At the r²SCAN+rVV10 level, monoclinic TlPbGeTe3 (space group P21/m) shows a DOS-weighted average of E − EF over occupied Te 5p states of -2.55 eV.
According to r²SCAN+rVV10, tetragonal VSiTe (space group P4/nmm) has a DOS-weighted average of E − EF over occupied Te 5p states of -3.19 eV.
According to r²SCAN+rVV10, monoclinic Ba2In2Bi2As (space group C2/m) has a DOS-weighted average of E − EF over occupied Bi 6s states of -10.69 eV, a Bi 6p PDOS per atom integrated over occupied states of 3.7, a DOS-weighted average of E − EF over occupied Bi 6p states of -2.12 eV, an As 4s PDOS per atom integrated over occupied states of 1.6, a DOS-weighted average of E − EF over occupied As 4s states of -10.37 eV and an As 4p PDOS per atom integrated over occupied states of 4.4.
According to r²SCAN+rVV10, KMnZrSe3 (space group Cmcm) has a DOS-weighted average of E − EF over occupied Se 4p states of -3.84 eV.